Calculated properties

DFT-r2SCAN run on (001) Sr3Pt4Cd7 surface (C2/m, #12) finished: electron work function = 3.61 eV
DFT-r2SCAN run on SrAlGeH (P3m1, #156) finished: bulk modulus = 54 GPa
DFT-r2SCAN run on Hf6Co16Ge7 (Fm-3m, #225) finished: bulk modulus = 187 GPa
r²SCAN+rVV10 run on K2CuAs (Cmcm), (100) surface finished: valence band maximum below the vacuum level = 1.66 eV
r²SCAN+rVV10 run on (31-1) Ho4MgS7 surface (C2/m, #12) (remark: 4f levels left out) finished: valence band maximum below the vacuum level = 5.24 eV
DFT-r2SCAN run on HfTi5C5 (C2/m, #12) finished: bulk modulus = 220 GPa
r²SCAN+rVV10 run on hexagonal dysprosium sesquioxide finished: formation energy = -3.94 eV/atom [experimental value: Dy2O3 (Ia-3): formation enthalpy = -1860 kJ/mol, or -3.86 eV/atom]
r²SCAN+rVV10 run on alpha-PdBi2 (C2/m) finished: ρ = 11.56 g cm⁻³, formation energy with respect to competing phases = 8 meV/atom, energy of cohesion = 3.39 eV/atom, electronic density of states at the Fermi level N(EF) = 0.36 per eV per atom [experimental value: density = 11.65 g/cm³ (α, X-ray density)]
DFT-PBEsol run on Hf3C2O (C2/m), (10-2) surface finished: surface energy γ = 1.91 J/m2
r²SCAN, with independent particles run on YAu2Zn9 (I41/amd) finished: Im(ñ) of the film at 193 nm = 1.79, optical constant n of the film at a wavelength of 193 nm = 0.67, thickness needed to block 193 nm light to OD 3 = 65 nm
DFT-r2SCAN run on ZrFe3Ge2 (P6_3/mmc, #194) finished: formation energy = -0.31 eV/atom
DFT-r2SCAN run on cubic Hf3N4 (I-43d) finished: optical dielectric constant calculated with r2SCAN = 10.08
DFT-r2SCAN run on ZnBe3Te4 (P-43m, #215) finished: shear modulus μ = 37 GPa, elastic modulus (E) = 90 GPa
DFT-r2SCAN run on Ba2CaUO6 (P2_1/c, #14) finished: calculated bandgap energy = 2.45 eV
Meep, on r²SCAN+rVV10 run on Hf2NiAs (P2_1/m, #11), gap: HSE06 finished: two-pitch best-focus delta of the mask = 5.5 nm, image contrast of the mask's dense lines = 95.9 %
DFT-r2SCAN run on Hg2TeO5 (Pna2_1, #33) finished: formation energy = -0.74 eV/atom
r²SCAN+U run on CrAsO4 (Pnma) finished: bulk modulus = 109 GPa
DFT-r2SCAN run on PdSiS3 (C2/m) finished: shear modulus μ = 8 GPa, elastic modulus (E) = 21 GPa
r²SCAN+rVV10 run on MgZn2Se3 (Imm2, #44) finished: formation energy = -1.02 eV/atom
r²SCAN+rVV10 run on Sr5Bi2O2 (P4/mmm, #123) finished: formation energy = -1.97 eV/atom
DFT-r2SCAN run on Pd8AuTe2 (C2/m) finished: volume = 16.9 Å³/atom
DFT-r2SCAN run on (101) infinite-layer SrFeO2 surface finished: surface energy γ = 0.95 J/m2
DFT-r2SCAN run on Cu2SiTe2S (Cmc2_1, #36) finished: ρ = 5.37 g cm⁻³, formation energy with respect to competing phases = 91 meV/atom, energy of cohesion = 3.51 eV/atom
DFT-r2SCAN run on Sc2OsPb (P4/mmm, #123) finished: width of the photon-energy interval showing hyperbolic behaviour = 0.00 eV, chroma √(a*² + b*²) = 2, lightness in CIE L*a*b* colour space = 77, a* value = 1, b* = 1, minimum plasma energy over polarizations = 4.55 eV